compound, symmetry, functional, result
Sr3GaBi, "C2/m, no. 12", r2SCAN+rVV10, formation energy -0.68 eV per atom
celestine (SrSO4), Pnma, GW (G0W0 from r2SCAN), calculated least direct gap 9.73 eV; quasiparticle weight at valence top 0.81; quasiparticle weight at conduction bottom 0.87; calculated band gap with spin-orbit coupling 9.65 eV; calculated least direct gap with spin-orbit coupling 9.73 eV
Co2Al, Cmmm, r2SCAN, resistivity times mean free path along worst axis 16.5 ×10⁻¹⁶ Ω m²; spin polarisation of current 80 %
RbMo3Te3, "P6_3/m, no. 176", r2SCAN+rVV10, absorption of a small sphere in water (400 to 700 nm) 6.8 μm²/μm³; absorption of a small sphere in water (700 to 1350 nm) 1.5 μm²/μm³
LaCuOTe, "P4/nmm, no. 129", r2SCAN, volume 20.5 Å³ per atom
monazite-type LaAsO4, -, GW (G0W0 from r2SCAN), calculated band gap 7.34 eV
Sb2AsTe, R-3m, r2SCAN+rVV10, permittivity at 633 nm (ε1) -37; permittivity at 633 nm (ε2) 13
Y3Au4Sn2Si2, "Immm, no. 71", r2SCAN, interband ε2 (3 eV) 17; interband ε2 (5 eV) 6.9
Mn3(AsO4)2, "P2_1/c, no. 14", r2SCAN+U, gap slope with pressure -17.1 meV/GPa; calculated gap slope with log volume 1.33 eV; calculated least direct gap slope with log volume 1.51 eV; log moment slope with log volume 0.05; hydrostatic bulk modulus 77.9 GPa
TiIrGa, "P-62m, no. 189", r2SCAN, plasma frequency 1.38 eV; rms Fermi velocity 2.90 ×10⁵ m/s; resistivity times mean free path 78.4 ×10⁻¹⁶ Ω m²; lowest plasma frequency 1.06 eV; highest plasma frequency 1.51 eV; resistivity times mean free path along best axis 67.6 ×10⁻¹⁶ Ω m²
Ca3Si4, "P6_3/m, no. 176", r2SCAN, calculated least direct gap 0.56 eV
Pr2Co3Ge5, "Ibam, no. 72", r2SCAN, resistivity times mean free path along worst axis 24.6 ×10⁻¹⁶ Ω m²; spin polarisation of current 24 %